When thermal ALD of HfSi on Si-terminated HfSi(210) (axes b < c < a) from HfCl4, then SiH4, then H2 (doses: 10 Pa for 2 s then 100 Pa for 10 s then 100 Pa for 10 s, with 5 s purges) is calculated with a mean-field microkinetic model on r2SCAN+rVV10//rev-vdW-DF2 (worse than guessing on published processes) (remark: this model missed its lab check; some by-products' volatility is assumed; no growth of HfSi; that may be false, as this functional puts deposition too far uphill), the net Hf growth per cycle (100 °C) is 0.00 atoms/nm², the net Si growth per cycle (100 °C) is 0.00 atoms/nm², the net Hf growth per cycle (200 °C) is 0.00 atoms/nm², the net Si growth per cycle (200 °C) is 0.00 atoms/nm², the net Hf growth per cycle (300 °C) is 0.00 atoms/nm² and the net Si growth per cycle (300 °C) is 0.00 atoms/nm².